{"compound": "Y2Ru2O7", "space_group": "Fd-3m", "method": "PBEsol+U", "highest polar longitudinal frequency [cm-1]": 694}
{"compound": "Sr2ZnAsP", "space_group": "Cmc21", "method": "r2SCAN and r2SCAN+rVV10", "highest polar longitudinal frequency [cm-1]": 295}
{"compound": "Cd2Si2AsP3", "space_group": "#5", "method": "DFT (r2SCAN)", "highest polar longitudinal frequency [cm-1]": 497}
{"compound": "Rb2Cu(H2P2O7)2·2H2O", "space_group": "#2", "method": "r2SCAN and HSE06", "highest polar longitudinal frequency [cm-1]": 3620}
{"compound": "Ba6Ti5OS15", "space_group": "#20", "method": "DFT (r2SCAN)", "highest polar longitudinal frequency [cm-1]": 693}
{"compound": "ordered Mg0.5Cd0.5Te", "space_group": "#115", "method": "r2SCAN and r2SCAN+rVV10", "highest polar longitudinal frequency [cm-1]": 284}
{"compound": "AgBiFe2O6(O2)", "space_group": "#1", "method": "PBEsol+U", "highest polar longitudinal frequency [cm-1]": 1000}
{"compound": "MgGaRhO4", "space_group": "#74", "method": "DFT (r2SCAN)", "highest polar longitudinal frequency [cm-1]": 739}